Computed values

formula, case, method, remark, result
Ge dangling bond (backed by two Si and one Ge) with Sb in place of the Ge near the interface of SiO2 on relaxed Si0.5Ge0.5(001), "Si0.5Ge0.5 side of interface 1, d = 0.9 Å", HISS, one site in one model; one charge is only metastable; the same calculation in HSE06 missed its lab check, "ε(+1/0) − E_VBM, Si0.5Ge0.5 -1.26 eV"
P on Ge's site with added H near the interface of pseudomorphic Si0.5Ge0.5 on Si(001), "Si0.5Ge0.5 side of interface 1, d = 3.5 Å", HISS, one site in one model; the passivant doesn't stay bonded at the defect; the same calculation in HSE06 missed its lab check, "ε(+2/0) − E_VBM, Si0.5Ge0.5 0.00 eV"